DFT results

According to DD-r2SCANH, cubic HfAuAl (No. 216) (under biaxial strain of +1% in the (001) plane) has a calculated minimum vertical band gap of 1.099 eV.